Computed values

Within r2SCAN, In2AlPAs2 (Pm) is found to have an onset of strong absorption (10 per μm) of 2.322 eV, a reflectance at 589 nm of 32.74 %, a refractive index at 589 nm of 3.642, an extinction coefficient at 589 nm of 0.336, a refractive index at 193 nm of 1.429 and an extinction coefficient at 193 nm of 2.603.
LiNbO3-type TiMgO3 was studied in PBEsol, where its onset of strong absorption (10 per μm) equals 3.604 eV, its reflectance at 589 nm equals 18.36 %, its refractive index at 589 nm equals 2.500, its extinction coefficient at 589 nm equals 0.000, its refractive index at 193 nm equals 2.312 and its extinction coefficient at 193 nm equals 1.024. In experiments on TiMgO3 (geikielite (hexagonal), R-3), the refractive index is 2.19 (mean index).
Au4CsRbAsP (F222) was studied in rMGGAC, where its onset of strong absorption (10 per μm) equals 1.716 eV, its reflectance at 589 nm equals 38.69 %, its refractive index at 589 nm equals 3.900, its refractive index at 193 nm equals 1.448 and its extinction coefficient at 193 nm equals 1.012.
Within evGW0@r2SCAN, WMoCuYO8 (P1) is found to have an onset of strong absorption (10 per μm) of 2.242 eV, a reflectance at 589 nm of 24.95 %, a refractive index at 589 nm of 2.982, an extinction coefficient at 589 nm of 0.192, a refractive index at 193 nm of 2.360 and an extinction coefficient at 193 nm of 1.408.